Within HSE, the B_N defect in orthorhombic Ta₃N₅ (Wyckoff position 4c, coordinated by 4 Ta at an average distance of 2.14 Å) is found to have an E(+2/+4) - E_VBM of 1.96 eV and an E_CBM - E(+2/+4) of 0.31 eV. The Nᵢ–Si_Ga pair in wurtzite GaN in P6₃mc (charge-state-specific ground-state geometry) was studied in r²SCAN (remark: not checked against measurements), where its E(0/+1) - E_VBM equals 1.27 eV, its linear pressure coefficient of ε(+1/0) − E_VBM equals -4 meV/GPa and its pressure coefficient of the (+1/0) transition level relative to the conduction band, as depth below the CBM equals 40 meV/GPa. Within r²SCAN, the Ir_Zr defect in monoclinic ZrO₂ (spin magnetic moments of 1 and 0 μB in charge states 0 and -1, respectively) (remark: this method missed its lab check) is found to have an E(−1/0) - E_VBM of 2.01 eV and an E_CBM - E(−1/0) of 2.14 eV. Ge on Ti's site in anatase TiO2 in I41/amd (net spin 1 μB at charge +1 and 0 μB at charge 0) was studied in DD-r²SCAN (remark: the host itself traps this carrier about as well), where its E(0/+1) - E_VBM equals 0.83 eV and its E_CBM - E(0/+1) equals 3.14 eV. The B_Sn defect in tetragonal SnO was studied in DD-RSH-CAM + a hydrogenic model with r²SCAN's band mass (remark: an unsure finite-size correction; the host's gap may be too wide; this method missed its lab check), where its E(0/+1) - E_VBM equals 0.55 eV. Within DD-r²SCAN, Li on Zn's site next to Na on Zn's site in wurtzite ZnO in P63mc (in its lowest form at each charge) (remark: the pair may not be bound; its two charges lie on unlike sites or axes; not checked against measurements) is found to have an E(−2/−1) - E_VBM of 1.59 eV, a linear pressure coefficient of ε(-1/-2) − E_VBM of -9 meV/GPa and a pressure coefficient of the (-1/-2) transition level relative to the conduction band, as depth below the CBM of 25 meV/GPa. Within dielectric-dependent range-separated hybrid r²SCAN, vanadium on Mo's site in free-standing monolayer MoSi2N4 (remark: depends on the cell's size; a charge is only barely stable; such values missed their lab check) is found to have an E(0/+1) - E_VBM of 0.07 eV, an E_CBM - E(0/+1) of 2.78 eV and a vacuum-referenced (+1/0) charge transition level of -5.96 eV. The B_Si–Al_Si pair in β-SiC (charge-state-specific ground-state geometry) was studied in DD-r²SCAN (remark: the pair may not be bound; not checked against measurements), where its E(−2/−1) - E_VBM equals 1.18 eV, its linear pressure coefficient of ε(-1/-2) − E_VBM equals 3 meV/GPa and its pressure coefficient of the (-1/-2) transition level relative to the conduction band, as depth below the CBM equals -5 meV/GPa. an extra Mo atom in amorphous SiOₓ with x = 1.75 (mean over the most stable site of each cell) was studied in HSE06 on r²SCAN geometries (remark: not checked against measurements; the glass is a bond-switching model), where its E(+1/+2) - E_VBM equals 1.37 eV and its E(0/+1) - E_VBM equals 2.73 eV. The Cᵢ–Pt_Si pair in c-Si (net magnetization 0 μB (q = 0), 1 μB (q = -1), metastable geometry for q = 0) was studied in HISS (remark: the same atoms are lower as another defect; this method missed its lab check), where its E(−1/0) - E_VBM equals 0.49 eV and its E_CBM - E(−1/0) equals 0.93 eV. N on O's site in cubic Y2O3 in Ia-3 (net spin 1 μB at charge +2 and 0 μB at charge +1) was studied in r²SCAN (remark: one charge is never the lowest (negative U); the spin is unsure; this method missed its lab check), where its E(+1/+2) - E_VBM equals 1.23 eV and its E_CBM - E(+1/+2) equals 3.44 eV. Within DD-r²SCAN, Ga on Si's site next to N on O's site in alpha-quartz SiO2 in P3221 (in its lowest form at each charge) (remark: its two charges lie on unlike sites or axes; not checked against measurements) is found to have an E(0/+1) - E_VBM of 3.09 eV. The Siᵢ defect in rocksalt PbSe in Fm3̄m was studied in DD-RSH-CAM + a hydrogenic model with r²SCAN's band mass (remark: a lower state may be missing; spin-orbit coupling matters here, and is left out; this method missed its lab check), where its E(+1/+2) - E_VBM equals 0.54 eV, its E_CBM - E(+1/+2) equals 0.00 eV, its E(0/+1) - E_VBM equals 0.54 eV and its E_CBM - E(0/+1) equals 0.00 eV. Within DD-PBE0 on r²SCAN geometries, nickel interstitial in amorphous SiOCN with 11% hydrogen (mean over the most stable site of each cell) (remark: not checked against measurements; the glass is a bond-switching model; this method may prefer other sites) is found to have an E(−1/0) - E_VBM of 4.98 eV. Within r²SCAN, the Pd_Cd defect in zincblende CdTe (spin magnetic moments of 2 and 1 μB in charge states 0 and -1, respectively) (remark: this method missed its lab check) is found to have an E(−1/0) - E_VBM of 0.66 eV and an E_CBM - E(−1/0) of 0.51 eV. The Pd_Ga defect in CuAu-type InGaAs₂ (spin magnetic moments of 1 and 0 μB in charge states 0 and -1, respectively) was studied in HSE, where its E(−1/0) - E_VBM equals 0.38 eV and its E_CBM - E(−1/0) equals 0.25 eV. Within HSE, the Auᵢ defect in cubic MgZn₇Se₈ in F4̄3m (ordered phase of the alloy) (remark: a lower state may be missing; spin-orbit coupling matters here, and is left out; less sure for a partly filled d or f shell; the host's gap may be too narrow; this method missed its lab check) is found to have an E(0/+1) - E_VBM of 2.47 eV and an E_CBM - E(0/+1) of 0.03 eV. Within DD-RSH-CAM, the P_Te defect in cubic Mg₃CdTe₄ in P4̄3m (ordered phase of the alloy) (remark: spin-orbit coupling matters here, and is left out; this method missed its lab check) is found to have an E(−1/+1) - E_VBM of 0.83 eV and an E_CBM - E(−1/+1) of 2.52 eV. The Alᵢ defect in wurtzite AlN in P6₃mc (net magnetization 0 μB (q = +3), 1 μB (q = +2), metastable geometry for q = +2) was studied in HSE (remark: one charge is never the lowest (negative U)), where its E(+2/+3) - E_VBM equals 3.82 eV and its E_CBM - E(+2/+3) equals 1.78 eV. The Nᵢ defect in luzonite Ga₃AlAs₄ (ordered phase of the alloy) was studied in G0W0 from r²SCAN + r²SCAN relaxation energies (remark: a lower state may be missing; a charge may not be stable; not converged with the cell's size; not checked against measurements), where its E(0/+1) - E_VBM equals 0.23 eV. Pd on Al's site in rhombohedral LaAlO3 in R-3c was studied in HSE (remark: less sure for a partly filled d or f shell; r2SCAN misplaces the host's 4f levels; the host's gap may be too narrow), where its E(0/+1) - E_VBM equals 2.63 eV, its E_CBM - E(0/+1) equals 2.85 eV, its E(−1/0) - E_VBM equals 2.96 eV, its E_CBM - E(−1/0) equals 2.52 eV, its E(−3/−1) - E_VBM equals 4.24 eV and its E_CBM - E(−3/−1) equals 1.24 eV. The Fe_Hf defect in zircon-type HfSiO₄ (spin magnetic moments of 6 and 5 μB in charge states 0 and -1, respectively) was studied in DD-r²SCAN (remark: the spin is unsure), where its E(−1/0) - E_VBM equals 1.39 eV and its E_CBM - E(−1/0) equals 7.20 eV. Within HSE, an extra H atom at an interstitial site inside free-standing monolayer GaS (remark: such values missed their lab check) is found to have an E(−1/+1) - E_VBM of 1.92 eV, an E_CBM - E(−1/+1) of 1.32 eV and a vacuum-referenced (+1/-1) charge transition level of -4.86 eV. Within DD-RSH-CAM, B on S's site in Ge4Se3S in P-1 (an ordered alloy) (remark: a charge may not be stable) is found to have an E(+1/+3) - E_VBM of 0.08 eV and an E_CBM - E(+1/+3) of 1.33 eV. The N_O–Hf_Ge pair in α-quartz GeO₂ (charge-state-specific ground-state geometry) was studied in r²SCAN (remark: the pair may not be bound; its two charges lie on unlike sites or axes; not checked against measurements), where its E(−1/0) - E_VBM equals 2.72 eV, its linear pressure coefficient of ε(0/-1) − E_VBM equals 5 meV/GPa and its pressure coefficient of the (0/-1) transition level relative to the conduction band, as depth below the CBM equals 37 meV/GPa. Within r²SCAN+rVV10, paired Nb_Mo and O_Te substitutionals at adjacent sites in free-standing monolayer 2H-MoTe₂ (remark: the carrier is lower when delocalised; such values missed their lab check) is found to have an E(0/+1) - E_VBM of -0.26 eV, an E_CBM - E(0/+1) of 1.44 eV and a vacuum-referenced (+1/0) charge transition level of -5.34 eV. Within r²SCAN with HSE06 band edges, the Pd_Al defect in cubic InAl₃P₄ in P4̄3m (ordered phase of the alloy) (remark: less sure for a partly filled d or f shell; the host's gap may be too narrow) is found to have an E(0/+1) - E_VBM of 0.65 eV, an E_CBM - E(0/+1) of 1.75 eV, an E(−1/0) - E_VBM of 1.15 eV, an E_CBM - E(−1/0) of 1.25 eV, an E(−2/−1) - E_VBM of 1.93 eV and an E_CBM - E(−2/−1) of 0.47 eV. Within DD-RSH-CAM, the Ce_Zn defect in orthorhombic MgZnO₂ in Pmc2₁ (ordered phase of the alloy) (remark: less sure for a partly filled d or f shell; the host's gap may be too wide; not checked against measurements) is found to have an E(+1/+2) - E_VBM of 3.10 eV and an E_CBM - E(+1/+2) of 2.64 eV. The Fᵢ defect in cubic Dy₂O₃ in Ia3̄ was studied in HSE (remark: a lower state may be missing; the host's gap may be too narrow; this method missed its lab check; 4f levels left out), where its E(−1/+1) - E_VBM equals 0.58 eV and its E_CBM - E(−1/+1) equals 4.88 eV. Within G0W0 from r²SCAN + r²SCAN+rVV10 relaxation energies, the Bi_S defect in 1T-HfS₂ in P3̄m1 (remark: spin-orbit coupling matters here, and is left out; a charge may not be stable; not converged with the cell's size; not checked against measurements) is found to have an E(+3/+4) - E_VBM of 0.43 eV and an E(−1/0) - E_VBM of 1.55 eV. N on O's site next to Y on Hf's site in monoclinic HfO2 in P21/c (in its lowest form at each charge) was studied in r²SCAN (remark: one charge would lose its carrier to a band; not checked against measurements), where its E(+3/+4) - E_VBM equals -0.02 eV, its linear pressure coefficient of ε(+4/+3) − E_VBM equals -18 meV/GPa and its pressure coefficient of the (+4/+3) transition level relative to the conduction band, as depth below the CBM equals 24 meV/GPa. Al on Si's site next to Si on N's site in β-Si3N4 in P63/m (on the N site with 3 Si neighbours at a mean 1.74 Å, net spin 0 μB at charge 0 and 1 μB at charge -1, in a metastable form at charge 0) was studied in HISS (remark: one charge is never the lowest (negative U); the pair isn't bound at some charges; this method missed its lab check), where its E(−1/0) - E_VBM equals 3.44 eV and its E_CBM - E(−1/0) equals 3.18 eV.